crystal  space group  system  theory  remark  result
4H-SiC  -  nearest-neighbor C_Si–Si_C pair, 4H polytype, charge +1, Cs symmetry, local vibrational mode: the 2nd highest of 5, mostly of atoms other than the defect's C and Si, in a phonon gap  r²SCAN  its lab check passed, but had no case like this; less sure, as it changed much in a smaller cell  ¹²C→¹³C isotope shift of the harmonic frequency for the defect's C atom -1.7 cm^-1; ¹²C→¹³C isotope shift of the harmonic frequency for one C atom 1.65 Å from the defect's C -15.1 cm^-1
wurtzite GaN  P63mc  B on Ga's site next to Be on Ga's site, charge 0, Cs symmetry, local vibrational mode: the 11th highest of 11, in a phonon gap  r²SCAN  its lab check passed, but had no case like this  ¹¹B→¹⁰B isotope shift of the harmonic frequency for the defect's B atom 1.5 cm^-1; isotopic shift in harmonic frequency on replacing ¹⁴N with ¹⁵N at a site 1.60 Å from the defect's B -6.5 cm^-1
HfO2  Pca21  C on O's site next to Mg on Hf's site, charge +2, at a 3-fold site of O, C1 symmetry, local vibrational mode: the 3rd highest of 3  r²SCAN  its lab check passed, but had no case like this; may lie within the host's longitudinal optical band  ¹²C→¹³C isotope shift of the harmonic frequency for the defect's C atom -5.0 cm^-1
alpha-quartz GeO2  P3121  B on Ge's site, charge -1, C2 symmetry, local vibrational mode: the 3rd highest of 4, in a phonon gap  r²SCAN  its lab check passed, but had no case like this  ¹¹B→¹⁰B isotope shift of the harmonic frequency for the defect's B atom 11.9 cm^-1
A-type La2O3  -  nearest-neighbor N_O–Sr_La pair, charge +3, at a 4-fold site of O, C1 but nearly Cs symmetry, local vibrational mode: the 3rd highest of 3, mostly of atoms other than the defect's N  r²SCAN  its lab check passed, but had no case like this  harmonic wavenumber shift Δν for ¹⁵N-for-¹⁴N substitution at the defect's nitrogen atom -2.0 cm^-1
diamond-cubic Ge  Fd-3m  nearest-neighbor C_Ge–F_i pair, at the measured lattice, charge +1, Cs symmetry, local vibrational mode: the 2nd highest of 4  r²SCAN  -  ¹²C→¹³C isotope shift of the harmonic frequency for the defect's C atom -17.4 cm^-1